DFT results

GeSiO4 in C2 (C2 order with 12% unlike pairs) was studied in DFT-PBE (remark: doubtful: the cells may differ in a second way, such as a distortion that only some of them made, so their differences needn't come from the stated change), where its total energy minus that of the C2 configuration in which 75% of pairs are unlike equals -14.57 meV/atom.